At the r2SCAN+U+rVV10 level, FeScW2O6F6 [R3, No. 146] shows a shear modulus of elasticity of 44 GPa and a Young's modulus E of 90 GPa. According to r²SCAN, Fe2W2O9 [P21/m, No. 11] has a shear modulus of elasticity of 36 GPa and a Young's modulus E of 98 GPa. According to r²SCAN, Th2PaGa2P2 [R-3m] has a shear modulus of elasticity of 66 GPa and a Young's modulus E of 165 GPa. According to r²SCAN, TaNbOs8 [Amm2, No. 38] has a shear modulus of elasticity of 164 GPa and a Young's modulus E of 426 GPa. At the r²SCAN level, Hf3Co4Pd2In3 [I4/mmm, No. 139] shows a shear modulus of elasticity of 75 GPa and a Young's modulus E of 194 GPa. According to r²SCAN, Co3Ni [Pmmn, No. 59] has a shear modulus of elasticity of 112 GPa and a Young's modulus E of 288 GPa. According to r2SCAN+rVV10, Ag2TeS3 [Cc, No. 9] has a shear modulus of elasticity of 12 GPa and a Young's modulus E of 32 GPa. According to r2SCAN+U, BeMn2F6 [C2/c, No. 15] has a shear modulus of elasticity of 17 GPa and a Young's modulus E of 48 GPa.